Computed values

| Formula | Space group | Functional | Magnetic moment [Bohr magnetons per atom] |
|---|---|---|---|
| K5TlV2O7 | Pc | r2SCAN | 0.13 |